Relaxed structures from a DFT study of C substituting for Si at the coincidence interface of C54 TiSi2(001) with N-terminated TiN(111)

They can include metastable forms and reference structures, such as a clean host or a free molecule. Learned potentials proposed many of the starting structures, and made any amorphous part.

A slab (N76Si80Ti97), relaxed in r2SCAN with the first 59 atoms held:
253
Lattice="11.873 4.1324 0 2.3153 12.3972 0 0 0 33.91" pbc="T T F"
Ti 6.746 12.921 12.448
Ti 1.578 0.713 12.522
Ti 6.043 2.951 12.542
Ti 7.681 5.336 12.515
Ti 4.798 5.538 12.549
Ti 12.162 7.48 12.549
Ti 9.275 7.725 12.517
Ti 6.421 7.929 12.505
Ti 3.5 8.15 12.505
Ti 7.993 10.312 12.549
Ti 5.175 10.5 12.481
Ti 3.167 3.127 12.57
Ti 10.599 5.1 12.567
Ti 1.856 5.755 12.616
Ti 10.864 10.109 12.579
Ti 2.295 10.737 12.608
Ti 12.488 12.507 12.615
Ti 9.603 12.75 12.583
Ti 11.27 15.127 12.567
N 4.554 2.164 13.589
N 1.678 2.338 13.645
N 10.671 6.753 13.614
N 7.794 7.007 13.595
N 2.052 7.411 13.627
N 6.182 4.607 13.705
N 6.521 9.55 13.667
N 10.901 11.841 13.749
N 5.36 12.186 13.702
N 9.073 4.479 13.825
N 9.327 9.389 13.814
N 3.772 9.729 13.78
N 8.017 12.063 13.768
N 2.46 12.357 13.805
N 9.78 14.42 13.758
N 12.162 9.112 13.855
N 12.675 14.261 13.866
N 3.288 4.793 14.218
N 4.884 7.175 14.187
Si 6.691 12.444 15.05
Si 4.202 8.616 15.145
Ti 4.228 11.303 15.128
Ti 9.151 11.1 15.164
Ti 4.386 2.995 15.349
Si 9.044 5.598 15.298
Si 4.327 5.831 15.348
Ti 6.818 7.095 15.321
Ti 11.35 15.359 15.311
Si 1.913 1.937 15.376
Si 6.701 4.378 15.406
Ti 11.506 7.205 15.37
Si 9.211 8.439 15.38
Si 6.61 9.917 15.395
Si 11.436 12.152 15.444
Si 13.279 13.705 15.445
Si 9.079 14.273 15.39
Si 11.72 4.642 15.452
Ti 1.909 7.104 15.523
Si 11.635 9.757 15.483
Si 2.072 4.324 15.581
N 0.057 0.026 6.519
N 4.558 2.206 6.512
N 1.672 2.425 6.52
N 9.057 4.37 6.523
N 6.173 4.59 6.523
N 3.288 4.813 6.53
N 10.67 6.77 6.522
N 7.788 6.981 6.512
N 4.901 7.196 6.518
N 2.019 7.417 6.542
N 12.283 9.168 6.538
N 9.409 9.379 6.518
N 6.522 9.592 6.504
N 3.632 9.807 6.517
N 11.026 11.769 6.539
N 8.145 11.99 6.509
N 5.254 12.208 6.5
N 12.634 14.158 6.536
N 9.763 14.379 6.526
Ti 3.053 1.476 7.331
Ti 12.047 5.822 7.35
Ti 9.166 6.039 7.343
Ti 6.284 6.261 7.342
Ti 7.903 8.651 7.332
Ti 5.017 8.867 7.333
Ti 9.516 11.044 7.347
Ti 6.636 11.263 7.318
Ti 3.754 11.476 7.332
Ti 8.251 13.658 7.337
Ti 7.55 3.651 7.351
Ti 4.666 3.869 7.351
Ti 1.787 4.086 7.361
Ti 3.4 6.477 7.363
Ti 10.783 8.431 7.354
Ti 2.137 9.083 7.37
Ti 12.396 10.826 7.383
Ti 11.133 13.433 7.368
Ti 12.748 15.825 7.355
N 1.56 0.751 8.874
N 6.064 2.924 8.876
N 3.172 3.152 8.881
N 10.56 5.099 8.886
N 7.687 5.311 8.879
N 4.786 5.532 8.894
N 1.904 5.752 8.906
N 12.167 7.501 8.886
N 9.288 7.712 8.881
N 6.401 7.917 8.867
N 3.519 8.138 8.885
N 10.9 10.106 8.911
N 8.029 10.32 8.867
N 5.136 10.539 8.858
N 2.256 10.748 8.89
N 12.513 12.495 8.912
N 9.646 12.714 8.892
N 6.759 12.938 8.865
N 11.266 15.103 8.9
Ti 4.561 2.233 10.019
Ti 1.671 2.424 10.043
Ti 9.066 4.371 10.034
Ti 10.677 6.762 10.037
Ti 7.777 6.968 10.024
Ti 4.897 7.192 10.023
Ti 9.405 9.375 10.03
Ti 6.518 9.589 10.017
Ti 3.638 9.8 10.035
Ti 8.145 11.987 10.008
Ti 5.25 12.2 9.985
Ti 9.763 14.39 10.037
Ti 6.174 4.596 10.071
Ti 3.294 4.815 10.069
Ti 2.022 7.401 10.095
Ti 12.288 9.165 10.065
Ti 11.026 11.773 10.091
Ti 2.378 12.409 10.06
Ti 12.65 14.152 10.068
N 6.644 11.252 11.228
N 3.059 1.485 11.259
N 7.57 3.651 11.299
N 4.665 3.881 11.309
N 1.793 4.089 11.32
N 12.067 5.813 11.29
N 9.186 6.041 11.294
N 6.272 6.253 11.291
N 3.397 6.466 11.327
N 10.784 8.45 11.298
N 7.893 8.651 11.267
N 5.026 8.847 11.255
N 2.135 9.081 11.327
N 9.498 11.059 11.322
N 3.772 11.46 11.295
N 11.129 13.45 11.332
N 8.259 13.67 11.264
N 12.772 15.82 11.327
N 12.388 10.828 11.353
Ti 3.101 9.142 17.387
Ti 7.896 9.159 17.447
Si 7.858 11.888 17.41
Ti 5.546 13.329 17.41
Ti 10.238 13.296 17.444
Ti 10.285 5.035 17.455
Ti 5.527 5.083 17.506
Si 3.243 6.431 17.541
Si 5.5 7.818 17.504
Si 10.281 10.528 17.505
Si 5.526 10.649 17.483
Si 3.076 11.857 17.459
Si 12.65 14.766 17.515
Si 0.861 2.332 17.601
Si 5.583 2.348 17.571
Si 3.191 3.649 17.584
Si 7.854 3.65 17.555
Si 7.982 6.452 17.567
Si 10.259 7.748 17.55
Ti 12.716 9.17 17.649
Si 12.579 11.847 17.687
Ti 0.846 0.856 19.642
Si 10.218 3.664 19.645
Si 10.316 6.441 19.614
Ti 10.303 9.176 19.634
Si 3.21 10.552 19.586
Si 7.904 10.584 19.621
Si 5.494 11.895 19.633
Si 10.241 11.891 19.608
Ti 7.857 13.291 19.611
Si 3.205 2.284 19.723
Si 0.827 3.582 19.723
Si 5.466 3.649 19.683
Ti 7.891 5.049 19.72
Ti 3.175 5.056 19.658
Si 5.528 6.524 19.69
Si 3.139 7.788 19.687
Si 7.872 7.778 19.655
Ti 5.532 9.195 19.653
Ti 12.626 13.347 19.667
Si 10.258 14.704 19.66
Si 12.767 10.588 19.757
Si 11.373 5.554 21.627
Si 11.587 8.628 21.673
Si 2.115 8.701 21.712
Si 9.074 9.808 21.736
Si 9.025 12.54 21.709
Ti 6.705 3.014 21.839
Si 9.133 4.343 21.849
Si 4.374 4.597 21.824
Si 6.629 5.815 21.84
Ti 9.134 7.084 21.809
Si 6.793 8.498 21.838
Si 4.288 9.93 21.803
Ti 11.47 11.249 21.8
Si 4.343 12.441 21.848
Si 6.568 13.744 21.756
Si 11.425 14 21.838
Ti 13.795 15.398 21.761
Si 2.025 5.511 21.889
Ti 6.712 11.158 21.925
Ti 1.94 2.883 21.964
Ti 4.295 7.179 22.073
Si 4.554 2.955 23.424
Si 11.266 7.089 23.47
Si 1.853 7.289 23.604
Si 0.539 0.513 23.697
Si 9.167 13.73 23.732
Si 6.97 4.626 23.858
Si 9.237 8.586 23.908
Si 5.096 9.073 23.911
Si 11.655 9.863 23.854
Ti 9.323 11.179 23.865
Si 11.476 12.698 23.908
Si 9.199 5.607 23.978
Ti 11.249 15.332 24.045
Ti 6.971 7.19 24.105
Ti 5.409 13.371 24.114
Ti 2.897 4.803 24.318
Si 13.749 14.897 24.283
Si 7.262 9.882 24.445
Si 1.384 2.681 24.828
Ti 3.771 7.331 25.286
Ti 6.081 2.946 25.485
Si 5.395 5.421 25.516
Si 7.513 12.874 25.528
Si 3.511 9.807 25.692
Ti 11.434 8.339 25.768
Si 3.703 12.182 25.823
Ti 10.723 4.721 25.865
Ti 12.867 13.062 25.945
Si 1.531 6.288 25.955
Si 8.887 7.438 25.95
Ti 9.967 13.074 25.987
Ti 7.935 5.137 26.175
Si 11.046 10.88 26.217
Si 8.464 10.855 26.405
Si 11.112 15.219 26.66
Si 10.314 6.614 27.493

A slab (CN76Si79Ti97), relaxed in r2SCAN with the first 59 atoms held:
253
Lattice="11.873 4.1324 0 2.3153 12.3972 0 0 0 33.91" pbc="T T F"
Ti 6.746 12.921 12.448
Ti 1.578 0.713 12.522
Ti 6.043 2.951 12.542
Ti 7.681 5.336 12.515
Ti 4.798 5.538 12.549
Ti 12.162 7.48 12.549
Ti 9.275 7.725 12.517
Ti 6.421 7.929 12.505
Ti 3.5 8.15 12.505
Ti 7.993 10.312 12.549
Ti 5.175 10.5 12.481
Ti 3.167 3.127 12.57
Ti 10.599 5.1 12.567
Ti 1.856 5.755 12.616
Ti 10.864 10.109 12.579
Ti 2.295 10.737 12.608
Ti 12.488 12.507 12.615
Ti 9.603 12.75 12.583
Ti 11.27 15.127 12.567
N 4.554 2.164 13.589
N 1.678 2.338 13.645
N 10.671 6.753 13.614
N 7.794 7.007 13.595
N 2.052 7.411 13.627
N 6.182 4.607 13.705
N 6.521 9.55 13.667
N 10.901 11.841 13.749
N 5.36 12.186 13.702
N 9.073 4.479 13.825
N 9.327 9.389 13.814
N 3.772 9.729 13.78
N 8.017 12.063 13.768
N 2.46 12.357 13.805
N 9.78 14.42 13.758
N 12.162 9.112 13.855
N 12.675 14.261 13.866
N 3.288 4.793 14.218
N 4.884 7.175 14.187
Si 6.691 12.444 15.05
Si 4.202 8.616 15.145
Ti 4.228 11.303 15.128
Ti 9.151 11.1 15.164
Ti 4.386 2.995 15.349
Si 9.044 5.598 15.298
Si 4.327 5.831 15.348
Ti 6.818 7.095 15.321
Ti 11.35 15.359 15.311
Si 1.913 1.937 15.376
Si 6.701 4.378 15.406
Ti 11.506 7.205 15.37
Si 9.211 8.439 15.38
Si 6.61 9.917 15.395
Si 11.436 12.152 15.444
Si 13.279 13.705 15.445
Si 9.079 14.273 15.39
Si 11.72 4.642 15.452
Ti 1.909 7.104 15.523
Si 11.635 9.757 15.483
Si 2.072 4.324 15.581
N 0.057 0.026 6.519
N 4.558 2.206 6.512
N 1.672 2.425 6.52
N 9.057 4.37 6.523
N 6.173 4.591 6.523
N 3.288 4.813 6.53
N 10.67 6.77 6.522
N 7.788 6.981 6.512
N 4.9 7.196 6.518
N 2.019 7.417 6.543
N 12.283 9.168 6.538
N 9.408 9.379 6.518
N 6.522 9.592 6.503
N 3.632 9.807 6.517
N 11.026 11.769 6.539
N 8.145 11.99 6.509
N 5.254 12.208 6.5
N 12.634 14.158 6.536
N 9.763 14.379 6.526
Ti 3.053 1.476 7.331
Ti 12.047 5.822 7.35
Ti 9.166 6.039 7.343
Ti 6.284 6.261 7.342
Ti 7.902 8.651 7.332
Ti 5.017 8.867 7.333
Ti 9.516 11.044 7.348
Ti 6.636 11.263 7.318
Ti 3.754 11.476 7.332
Ti 8.251 13.658 7.337
Ti 7.55 3.651 7.351
Ti 4.666 3.869 7.351
Ti 1.787 4.086 7.361
Ti 3.4 6.478 7.363
Ti 10.783 8.431 7.354
Ti 2.137 9.083 7.37
Ti 12.395 10.827 7.383
Ti 11.133 13.433 7.368
Ti 12.748 15.825 7.355
N 1.559 0.751 8.874
N 6.064 2.924 8.876
N 3.172 3.153 8.881
N 10.56 5.099 8.886
N 7.686 5.311 8.88
N 4.786 5.532 8.894
N 1.904 5.752 8.906
N 12.167 7.501 8.886
N 9.288 7.712 8.881
N 6.401 7.917 8.867
N 3.519 8.138 8.885
N 10.9 10.107 8.91
N 8.028 10.32 8.868
N 5.136 10.54 8.857
N 2.256 10.748 8.89
N 12.513 12.495 8.912
N 9.646 12.714 8.892
N 6.759 12.938 8.865
N 11.266 15.103 8.901
Ti 4.561 2.233 10.02
Ti 1.671 2.425 10.043
Ti 9.066 4.372 10.035
Ti 10.676 6.762 10.037
Ti 7.778 6.968 10.024
Ti 4.897 7.191 10.023
Ti 9.405 9.376 10.031
Ti 6.517 9.589 10.017
Ti 3.638 9.8 10.036
Ti 8.146 11.988 10.008
Ti 5.249 12.2 9.986
Ti 9.763 14.391 10.037
Ti 6.174 4.595 10.07
Ti 3.294 4.816 10.069
Ti 2.022 7.402 10.095
Ti 12.289 9.165 10.065
Ti 11.026 11.773 10.091
Ti 2.378 12.409 10.06
Ti 12.65 14.152 10.068
N 6.644 11.252 11.228
N 3.058 1.486 11.259
N 7.57 3.651 11.299
N 4.665 3.881 11.309
N 1.793 4.09 11.32
N 12.067 5.813 11.29
N 9.186 6.041 11.294
N 6.272 6.252 11.291
N 3.397 6.466 11.327
N 10.784 8.451 11.299
N 7.893 8.651 11.267
N 5.026 8.847 11.256
N 2.135 9.081 11.327
N 9.499 11.059 11.322
N 3.772 11.46 11.295
N 11.129 13.45 11.332
N 8.259 13.67 11.264
N 12.772 15.82 11.328
N 12.388 10.829 11.353
Ti 3.096 9.143 17.377
Ti 7.9 9.15 17.428
Si 3.057 11.847 17.446
Si 7.864 11.904 17.399
Ti 5.545 13.339 17.388
Ti 10.287 5.035 17.465
Ti 5.528 5.078 17.512
Si 3.237 6.419 17.534
Si 5.499 7.813 17.504
Si 10.286 10.53 17.511
Si 5.51 10.644 17.457
Ti 10.244 13.3 17.456
Si 12.647 14.771 17.524
Si 5.585 2.346 17.59
Si 0.861 2.352 17.59
Si 7.851 3.647 17.568
Si 3.19 3.65 17.581
Si 7.986 6.448 17.567
Si 10.255 7.727 17.564
Ti 12.716 9.176 17.661
Si 12.586 11.851 17.696
Si 7.967 10.562 19.534
Ti 0.79 0.863 19.604
Si 3.185 7.774 19.623
Si 7.879 7.783 19.642
Ti 5.538 9.22 19.629
Ti 10.323 9.166 19.637
Si 3.184 10.554 19.591
Si 5.458 11.928 19.558
Si 10.266 11.895 19.64
Ti 7.843 13.283 19.635
Si 3.202 2.29 19.713
Si 0.828 3.57 19.731
Si 5.447 3.634 19.72
Si 10.189 3.672 19.666
Ti 3.188 5.049 19.657
Ti 7.884 5.057 19.733
Si 10.339 6.419 19.667
Si 5.539 6.516 19.692
Ti 12.617 13.353 19.673
Si 10.236 14.717 19.694
Si 12.762 10.597 19.779
Si 2.135 8.642 21.63
Ti 6.799 11.217 21.644
Si 11.413 5.483 21.729
Si 11.569 8.627 21.702
Si 9.12 9.831 21.739
Si 4.259 12.542 21.686
Si 9.084 12.614 21.747
Si 2.031 5.42 21.827
Si 6.64 5.855 21.844
Ti 9.112 7.11 21.808
Si 6.794 8.576 21.797
Si 4.358 9.989 21.801
Si 6.497 13.728 21.796
Ti 13.758 15.322 21.772
Ti 6.67 3.035 21.907
Si 9.098 4.409 21.893
Si 4.384 4.588 21.893
Ti 11.495 11.277 21.892
Si 11.382 14.002 21.859
Ti 1.939 2.844 22.016
Ti 4.331 7.229 22.001
Si 1.868 7.134 23.43
Si 4.31 2.821 23.545
Si 11.281 7.095 23.481
Si 9.177 13.784 23.824
Si 6.841 4.729 23.894
Si 9.174 8.591 23.897
Si 1.935 9.677 23.869
Si 11.66 9.817 23.938
Si 7.091 9.969 23.901
Ti 9.288 11.22 23.872
Ti 5.219 12.001 23.922
Si 9.073 5.731 24.048
Ti 6.803 7.339 24.045
Si 4.863 9.221 24.046
Ti 11.32 15.395 24.037
Si 13.889 16.225 24.132
Ti 2.939 4.907 24.214
Si 11.491 12.736 24.186
Si 1.464 2.804 24.723
Ti 3.406 7.729 25.296
Si 7.345 12.918 25.354
Ti 5.908 3.123 25.494
Si 5.117 5.679 25.475
Si 3.475 10.4 25.668
Si 1.154 0.547 25.802
Ti 11.026 8.299 25.789
Si 8.295 8.265 26.118
Ti 9.833 13.123 26.148
Ti 12.7 14.091 26.119
Ti 10.376 4.834 26.16
Ti 7.655 5.568 26.155
C 11.864 12.33 26.16
Si 10.968 10.745 26.282
Si 8.526 10.777 26.335
Si 8.353 3.161 26.657
Si 9.624 6.861 27.379
